Crystal & Space group & Case & Theory & Remark & Result \\
\hline
Ni8CrIn7 & Cmmm & middle pair & DFT-r2SCAN & doubtful & defect–defect interaction energy (negative if attractive) 0.068 eV \\
Sc$_{5}$AuAl$_{4}$ & No. 123 & (101) surface plane, d$_{slab}$ = 9.9 Å & DFT (LDA) & - & workfunction 3.79 eV \\
RbCu$_{2}$Br$_{3}$ & No. 63 & Se substituting for Br (4-fold site), 1 out of 12 & SOGGA & - & total magnetization of the cell 0.999 μB; maximum local spin moment 0.139 μB \\
Rh$_{3}$Sn & No. 139 & (100) surface plane, d$_{slab}$ = 7.9 Å & SCAN+rVV10 & - & DOS near E$_{F}$ (about ±0.2 eV) 0.905 states/eV per atom \\
Ga$_{4}$Al$_{4}$As$_{7}$Sb & No. 8 & Ge substituting for Al (site 4 of 4), 1 out of 8 & DFT-PBEsol & doubtful & total magnetization of the cell 0.089 μB; maximum local spin moment 0.013 μB \\
Hf$_{4}$PtSe$_{6}$Te$_{4}$ & No. 156 & P substituting for Te (site 4 of 4), dopant: P, 8.33% & r²SCAN+D3(BJ) & - & a 3.822 Å; lattice constant c 31.24 Å; avg. dopant–NN distance (3 neighbors) 2.536 Å; atomic volume change ΔΩ/Ω$_{0}$ -1.523 % \\
Zr4PN2 & Cmcm & neutral He interstitial, 28-atom cell & DFT-r2SCAN & - & DOS near E$_{F}$ (about ±0.4 eV) 0.415 states/eV per atom \\
HgZnS$_{2}$ & No. 6 & - & WC & - & calculated max. energy gap near E$_{F}$ 0.264 eV; calculated HOMO-LUMO energy gap ΔE$_{HL}$ 0.264 eV \\
InGaPSb & No. 24 & As substituting for P, 1 out of 8 & HISS & - & calculated max. energy gap near E$_{F}$ 1.386 eV; calculated HOMO-LUMO energy gap ΔE$_{HL}$ 1.386 eV \\
Sc$_{3}$P$_{2}$ & No. 62 & - & HSE12s+SOC & - & DOS near E$_{F}$ (about ±0.4 eV) 0.499 states/eV per atom \\
chalcopyrite AgInS$_{2}$ & No. 122 & Zn substituting for In, 1 out of 8 & DFT-r2SCAN & - & a 5.874 Å; lattice constant c 11.19 Å; avg. dopant–NN distance (4 neighbors) 2.335 Å; atomic volume change ΔΩ/Ω$_{0}$ -1.988 % \\
InGa$_{3}$Se$_{3}$S & No. 6 & atomically thin sheet, 1-layer-thick film & PBEsol+D3 & - & calculated smallest direct gap 1.883 eV \\
Sn$_{2}$In$_{3}$AuS$_{8}$ & No. 160 & neutral In vacancy, 28-atom simulation cell & DFT-r2SCAN & - & DOS near E$_{F}$ (about ±0.4 eV) 0.208 states/eV per atom \\
Mo$_{2}$RhNi & No. 139 & (100) surface plane, d$_{slab}$ = 3.7 Å & DFT-r2SCAN & - & workfunction 4.39 eV \\
LaNbPO & No. 129 & (100) surface plane, d$_{slab}$ = 12.0 Å & DFT (LDA) & - & DOS near E$_{F}$ (about ±0.2 eV) 0.406 states/eV per atom \\
VWC$_{2}$ & No. 123 & - & DFT (LDA) & - & DOS near E$_{F}$ (about ±0.4 eV) 0.567 states/eV per atom \\